Formula & Symmetry & System & Method & Remark & Result & lab value \\
\hline
C10HgMn2O10 & P-1 & at 4.5 GPa & DFT (r2SCAN) & - & calculated minimum direct band gap 3.264 eV & - \\
orthorhombic PtAg$_{9}$ & Pmmm & - & GFN1-xTB (tight binding) & - & mean atomic volume 18.7 Å3/atom & - \\
C14H16Cl2N2O6 & P-1 & +1.2% biaxial strain in the (100) plane & DD-r2SCANH & - & calculated VBM–CBM gap 4.15 eV & - \\
Li2AgF3 & P-3m1 & at 6 GPa & DFT-PBEsol & - & calculated minimum direct band gap 2.422 eV & - \\
Nb3In & P4/mmm & - & hybrid DFT (HSE06) & - & bulk modulus B 154 GPa & - \\
tetragonal Sn$_{2}$Cu$_{2}$Y & P4/nmm & - & DFT-PBEsol & - & E$_{form}$ -0.40 eV per atom & - \\
Sr$_2$LaWO$_6$ & #12 & - & CHGNet 0.3.0 (machine-learned potential) & - & mean atomic volume 15.5 Å3/atom & - \\
YScN2 & C2/m & -4.5% uniaxial strain along [010], other dimensions held & hybrid DFT (HSE06) & - & calculated VBM–CBM gap 0.78 eV & - \\
monoclinic C$_{7}$Cl$_{5}$N & Pc & - & HSE06+D3 & - & calculated VBM–CBM gap 4.04 eV & - \\
3C-carborundum & - & (111)-plane biaxial strain: +2% & AM05 & - & static relative permittivity 10.6 & unstrained SiC (β, F-43m): static permittivity = 9.72 (300 K) \\
S & I4/mmm & - & DFT (LDA) & - & mean density of states in a window of roughly ±0.2 eV centred on E$_{F}$ 0.300 states/eV per atom; Fermi velocity averaged over the Fermi surface 9.420 10⁵ m/s & - \\
A15 Nb$_{3}$Si & Pm$\bar{3}$n & (001)-plane biaxial strain: -2.25% & OFR2 & - & mean density of states in a window of roughly ±0.2 eV centred on E$_{F}$ 1.116 states/eV per atom; average in-plane stress (σ$_{xx}$ + σ$_{yy}$)/2 (tensile > 0) -8.665 GPa & - \\
PaRu2In & Fm-3m & +1.6% biaxial strain in the (001) plane, other dimensions held & DFT-PBEsol & - & lowest zone-centre optic mode frequency (negative when imaginary) 88.87 cm⁻¹ & - \\
SnC2N2Se2 & P-1 & - & LAK & doubtful: it includes the strain energy of another functional's geometry & E$_{form}$ 0.17 eV per atom & - \\
hexagonal germanium carbide & P$\bar{6}$m2 & - & GFN1-xTB (tight binding) & - & mean atomic volume 11.3 Å3/atom & - \\
rhombohedral Hf$_{2}$ScLiO$_{6}$ & R3 & - & SevenNet-0+D3(BJ) (machine-learned potential) & - & bulk modulus B 136 GPa & - \\